DFT results

Calculations on baddeleyite-type TaNO (under uniaxial strain of +1.5% in the [100] direction) with GGA-PBE yield a mean electron mass of 0.94 electron masses. With PBE+D3(BJ), we obtain for Cd$_3$Sn$_5$O$_8$ (#44) (remark: doubtful: the gap is so narrow that the bands may be inverted) a mean electron mass of 1.50 electron masses. With PBE+D3(BJ), we obtain for Cd$_5$S$_2$Se$_2$Te (#119) a mean electron mass of 0.07 electron masses. With r²SCAN, we obtain for Mg$_4$Al$_6$O$_{12}$S (#217) (fixed Cd$_4$Al$_6$O$_{12}$S cell) a mean electron mass of 0.39 electron masses. Calculations on t-selenium (biaxially strained by +2.4% in the (0001) plane) with r2SCAN+D3(BJ) yield a mean electron mass of 0.25 electron masses. With LAK, we obtain for Hf$_3$SnS$_3$Se$_5$ (#156) a mean electron mass of 0.55 electron masses. Calculations on Al$_2$TeSe (#160) with optB86b-vdW yield a mean electron mass of 0.36 electron masses. Calculations on CsCl-type cesium bromide (at 4 gigapascals) with r²SCAN yield a mean electron mass of 0.48 electron masses. With PBE+D3(BJ), we obtain for Sc$_3$InS$_3$Se$_3$ (#160) a mean electron mass of 0.58 electron masses. Calculations on Al$_4$SbAs$_3$ (#215) (under uniaxial strain of +3% in the [001] direction) with SCAN yield a mean electron mass of 0.16 electron masses. With r²SCAN, we obtain for marcasite-type iron diphosphide (#58) a mean electron mass of 1.28 electron masses. With GGA-PBE, we obtain for BaCd2P2 (P-3m1) (+1% biaxial strain in the (11-20) plane) (remark: doubtful) a mean electron mass of 0.09 electron masses. With r2SCAN+rVV10, we obtain for Ga5InN6 (P3m1) (+1% biaxial strain in the (0001) plane) a mean electron mass of 0.15 electron masses. With GGA-PBE, we obtain for YGaN$_2$ (#166) a mean electron mass of 0.42 electron masses. Calculations on Y$_2$GeO$_5$ (yttrium oxyorthogermanate) (#15) (biaxially strained by -2.4% in the (100) plane) with GGA-PBEsol yield a mean electron mass of 0.46 electron masses. Calculations on MgLu$_2$O$_4$ (#139) (fixed MgSc$_2$O$_4$ cell) with GGA-PBE yield a mean electron mass of 0.37 electron masses. With GGA-PBEsol, we obtain for AgAuS (#63) (remark: doubtful: the gap is so narrow that the bands may be inverted) a mean electron mass of 0.08 electron masses. With PBEsol+U, we obtain for ScBi$_2$FeO$_6$ (#146) (remark: doubtful) a mean electron mass of 3.00 electron masses. With GGA-PBE, we obtain for LiAsO$_2$ (lithium metaarsenite) (#99) a mean electron mass of 0.43 electron masses. Calculations on Ag$_2$PdBr$_4$ (#123) (fixed K$_2$PdBr$_4$ cell) with r²SCAN yield a mean electron mass of 0.83 electron masses. With SCAN, we obtain for MgPbO$_2$ (#38) a mean electron mass of 0.42 electron masses. With PBE+D3(BJ), we obtain for InGaCdO$_4$ (#160) (strained +6.75% in shear between [1-100] and [11-20]) (remark: doubtful: differences from other cells or methods may come from unequal k-meshes, smearings or other settings) a mean electron mass of 0.14 electron masses. As measured, unstrained TiO2 (anatase, I41/amd) has an electron mass of 1 m_e (single crystal). With GGA-PBEsol, we obtain for anatase TiO2 (I41/amd) (+3% biaxial strain in the (100) plane) a mean electron mass of 0.61 electron masses. With LDA, we obtain for CdZnSSe (P3m1) a mean electron mass of 0.10 electron masses.